DFT results

Calculations on SrGeOS (space group Pbcm, #57) with r²SCAN yield an elastic modulus c44 of 39.2 GPa, an elastic modulus c55 of 14.3 GPa and an elastic modulus c66 of 13.9 GPa.